Calculated properties

TiSi3O8 (No. 5) was studied in PBEsol, where its calculated density equals 2.088 g/cm³, its average nearest-neighbor distance equals 1.637 Å, its lattice parameter b equals 7.575 Å and its ∠(a, c) of the conventional cell equals 90.00 degrees.